Calculated properties

Mn₃CoSi (001) surface [#198], film 6.0 angstroms in thickness by PBEsol (remark: doubtful: the cells may be in different spin or electronic states, so their differences needn't come from the stated change) -> electronic DOS in a window of about ±0.2 eV centered on the Fermi energy 1.057 states/eV per atom, degree of spin polarisation around E_F 4.83 %
ordered In₀.₇₅Ga₀.₂₅Se₀.₇₅S₀.₂₅ [#26] by HISS -> computed band gap 1.79 eV
C40 tantalum disilicide (112̄0) surface [#181], film 5.6 angstroms in thickness by HSEsol (remark: doubtful: it includes the strain energy of another functional's geometry) -> surface formation energy 2.75 J/m^2
La₂YScO₆ [#146], titanium atom occupying a lanthanum lattice site (Ti_{La}) (site 2 of 2), substitution level 1/6 by MACE-MPA-0+D3(BJ) (machine-learned potential) -> substitution energy 1.05 eV
CaLaGaSi [Amm2], neutral Si interstitial, 28-atom cell by HSE06 -> electronic DOS in a window of about ±0.4 eV centered on the Fermi energy 0.331 states/eV per atom
Ba₃LaO₄ [#139] by SevenNet-l3i5 (machine-learned potential) -> E_f -2.56 eV per atom
Zr₃Pt₅ [#123] by SOGGA -> electronic DOS in a window of about ±0.4 eV centered on the Fermi energy 0.468 states/eV per atom
ilmenite-type magnesium titanium trioxide, sodium atom occupying a titanium lattice site (Na_{Ti}), substitution level 1/8 by AM05 -> cell spin magnetic moment 3 μB, maximum local spin moment 0.515 μB
Ag₂HgSiSe₄ (100) surface [#121], film 8.8 angstroms in thickness by WC -> ionization energy 5.33 eV
YPd₂Sb [#194] by r2SCAN -> electronic DOS in a window of about ±0.2 eV centered on the Fermi energy 0.581 states/eV per atom
TaMoAs2 [P-3m1] by PBEsol -> E_f -0.38 eV per atom
Mg₃Zn₈Al [#8], neutral antisite aluminum on the zinc sublattice (Al_{Zn}) (site 2 of 4), 36 atoms/cell by PBEsol -> electronic DOS in a window of about ±0.4 eV centered on the Fermi energy 0.294 states/eV per atom
CrPdAs [#189], phosphorus atom occupying an arsenic lattice site (P_{As}) (next to 6 Cr and 3 Pd), 16.7% P doping by HSE12s -> electronic DOS in a window of about ±0.4 eV centered on the Fermi energy 0.274 states/eV per atom, degree of spin polarisation around E_F 18.34 %, cell spin magnetic moment 20.55 μB, maximum local spin moment 3.687 μB
MnCoTe₂ [#115], freestanding sheet, 1-layer-thick film by rVV10+SOC -> computed band gap 0.00 eV
CaZrFe₄Si₄ [#123], neutral silicon vacancy defect (Vac_{Si}) (4-fold site), 40-atom simulation cell, with respect to the elemental phases by PBEsol -> formation enthalpy 3.35 eV
Cu₃GeO₄ [#31] by HSE06 (remark: doubtful) -> computed band gap 0.47 eV
CoPd₂NiGe₈ [#5] by r2SCAN -> mean separation ⟨d⟩ between cobalt and its 9 closest neighbors 2.516 Å, mean separation ⟨d⟩ between palladium and its 9 closest neighbors 2.599 Å
Ga2Al2PAs3 [Amm2], neutral As vacancy (site 1 of 2), 32-atom cell by PBEsol -> computed ε(lowest unoccupied) − ε(highest occupied) 0.000 eV
ordered Ge₀.₄Si₀.₆ [#119] by HSE06 -> computed maximum bandgap in the neighbourhood of the Fermi energy 1.015 eV, computed ε(lowest unoccupied) − ε(highest occupied) 1.015 eV
BaGaSbF (100) surface [#129], film 9.6 angstroms in thickness by r2SCAN+SOC -> conduction band minimum below the vacuum level 3.07 eV
V3PdCu [I4mm], neutral Cu vacancy, 25-atom cell, from the pure elements by HSE06 (remark: doubtful: it includes the strain energy of another functional's geometry) -> formation enthalpy 1.27 eV
CaLa₄Te₅ [#87], iodine atom occupying a tellurium lattice site (I_{Te}) (next to 1 Ca and 5 La), substitution level 1/15 by r2SCAN -> electronic DOS in a window of about ±0.4 eV centered on the Fermi energy 0.628 states/eV per atom
CaPt₂Ga₂, (100)-oriented film, ≈8-Å-thick layer with the outermost Ca substituted by Sr, indices in the ordered crystal's lattice basis by PBEsol -> avg. NN distance r_NN 2.620 Å, vertical height h between the lowest and highest atoms 6.219 Å, separation between a replacement atom and the closest atom in the rest of the thin film 3.141 Å
PdNi₂B (010) surface [#63], film 8.3 angstroms in thickness by HSE06 (remark: doubtful: it includes the strain energy of another functional's geometry) -> surface formation energy 1.73 J/m^2
ZnSi₂O₅ (001) surface [#63], film 9.7 angstroms in thickness by rigid-ion Morse (force field) -> surface formation energy 1.07 J/m^2
LaZrPd₆ [#123], neutral zirconium vacancy defect (Vac_{Zr}), 32 atoms/cell by HSE06 (remark: doubtful) -> electronic DOS in a window of about ±0.4 eV centered on the Fermi energy 0.240 states/eV per atom
NaCN₄H₃O [#51], phosphorus atom occupying a carbon lattice site (P_{C}), substitution level 1/4 by SevenNet-l3i5+D3(BJ) (machine-learned potential) -> substitution energy 1.12 eV
NbOBr3 [P-421m], neutral Nb vacancy, 40-atom cell by TASK -> cell spin magnetic moment 1.001 μB, maximum local spin moment 0.391 μB
CoCu [#156] by MVS -> electronic DOS in a window of about ±0.4 eV centered on the Fermi energy 0.685 states/eV per atom, degree of spin polarisation around E_F -59.85 %, maximum local spin moment 1.876 μB
1T-hafnium(IV) sulfide, freestanding sheet, 2L by PBE0@PBE -> computed smallest valence-to-conduction band gap at the same k-point 3.753 eV
TiCoP (010) surface [#62], film 7.0 angstroms in thickness by PBEsol -> workfunction 4.43 eV
VPd₄Ni₃Ge₄ [#115], lithium atom occupying a nickel lattice site (Li_{Ni}) (site 3 of 3), substitution level 1/12 by r2SCAN -> substitution energy 0.36 eV